Computed values

CH2C(O)CC(CH)O* + O* -> CH2C(O)CC(C)O* + OH* on Mo (110)
functional: RPBE//rev-vdW-DF2
activation barrier with respect to the separately adsorbed reactants: 1.37 eV

the reaction C2H5* + O* → C2H4* + OH* on Ru(0001)
functional: optB88-vdW//rev-vdW-DF2
remark: the same calculation in rev-vdW-DF2 missed its lab check
activation barrier with respect to the separately adsorbed reactants: 1.27 eV